formula  symmetry  case  theory  result
Ga4BAs3Sb2  Cm  -  DFT (PBEsol)  calculated widest gap near the Fermi level 0.258 eV; calculated gap between filled and empty levels 0.258 eV
hexagonal Ca4 Cl6 O1  P6_3mc, no. 186  N_O, 1 out of 4  hybrid DFT (HSE06)  calculated widest gap near the Fermi level 3.179 eV; calculated gap between filled and empty levels 1.987 eV; net spin moment of the cell 1 μB